{"formula": "Na2PdS2", "sg": "Cmc21", "xc": "hybrid DFT (HSE06)", "electron effective mass m* [m0]": 0.65}
{"formula": "PbBe4SSe4", "sg": "I-4m2, No. 119", "xc": "DFT (r2SCAN)", "remark": "doubtful", "electron effective mass m* [m0]": 1.97}
{"formula": "Te4SbAs3I4", "sg": "Cm, No. 8", "xc": "rVV10", "remark": "doubtful", "electron effective mass m* [m0]": 0.22}
{"formula": "Ca2Zn2Sb2O", "sg": "P63/mmc, No. 194", "xc": "DFT (r2SCAN)", "electron effective mass m* [m0]": 0.31}
{"formula": "Sr2BiSbO6", "sg": "R-3, No. 148", "xc": "DFT (r2SCAN)", "electron effective mass m* [m0]": 0.47}
{"formula": "CdZn3S3Se", "sg": "P3m1, No. 156", "xc": "DFT (PBEsol)", "electron effective mass m* [m0]": 0.14}
{"formula": "Zn5SSe3Te", "sg": "R3m, No. 160", "xc": "DFT (LDA)", "electron effective mass m* [m0]": 0.10}
{"formula": "ScInAl2N4", "sg": "R-3m", "xc": "v2-sregTM", "electron effective mass m* [m0]": 0.53}
{"formula": "In2SeCl4", "sg": "I4/mmm", "xc": "DFT (r2SCAN)", "remark": "doubtful", "electron effective mass m* [m0]": 0.88}
{"formula": "cesium tellurate", "sg": "I4/mmm, No. 139", "xc": "DFT (r2SCAN)", "electron effective mass m* [m0]": 0.75}
{"formula": "magnesium germanium nitride", "sg": "R-3m, No. 166", "xc": "DFT (PBEsol)", "electron effective mass m* [m0]": 0.39}
{"formula": "potassium molybdenum fluoride K2MoF5", "sg": "P4/mmm, No. 123", "xc": "DFT (PBEsol)", "remark": "not the ground state; doubtful", "electron effective mass m* [m0]": 2.94}